First-principles data

r2SCAN+rVV10 predicts that the reaction F* + SiF3* → SiF4 (ligand's removal by a reducing agent's fragment; following SiF4 → SiF3* + F*; the grafted Si is bonded to one Pt of the surface) on bare Pt(111) (1.07 nm² cell) (remark: its electronic state is in doubt) has a Bader charge of the reacting Si atom at the transition state of 3.17 e and a Bader charge of the reacting F atom at the transition state of -0.65 e.

r2SCAN+rVV10 predicts that the etch step (*O)SiF3 + HF(g) → *OH + SiF4(g) (HF breaking the last Si-O back bond, with a neighbouring group of the surface as the proton's relay; once the site has reacted with 2 HF) on a-SiO2 with a free-OH surface coverage of 1.4 groups/nm² (scission of the 1.59 Å bond at the Si with starting bonds Si-F 1.56, 1.57, 1.58 Å and Si-O 1.59 Å, in-plane cell area 1.45 nm²) (remark: one patch of a glass that a learned potential made; one site of one small amorphous model; the saddle covers only a later part of the step; the surface is metastable, as it has a lower form; charges from the smooth valence density) has a Bader charge of the reacting Si atom at the transition state of 3.30 e and a Bader charge of the reacting F atom at the transition state of -0.83 e.